Calculated properties

compound, space group, case, theory, remark, result
Zn₂Ca₂Sr, "Cmmm, No. 65", "(100) surface plane, 6.6 Å thin film", PBEsol+D3(BJ), -, work function Φ 2.74 eV
TaNiO₄, "I4₁md, No. 109", "(110) surface plane, 11.6 Å thin film", SOGGA, doubtful: it includes the strain energy of another functional's geometry, surface energy γ 1.00 J/m^2
Fe3Co3Pt2Ni2, P4mm, "neutral Co-on-Pt antisite (next to 8 Ni and 4 Pt), 40-atom cell, from the pure elements", DFT (r2SCAN), -, ΔEf 0.31 eV
ordered Ge₀.₁₂₅Si₀.₈₇₅, "P2/c, No. 13", "arsenic incorporated on the germanium sublattice (AsGe), substituted fraction x = 1/4", hybrid DFT (HSE06), -, calculated largest spacing between adjacent energy levels near the Fermi level 1.035 eV; calculated energy of the lowest unoccupied state relative to the highest occupied state 0.000 eV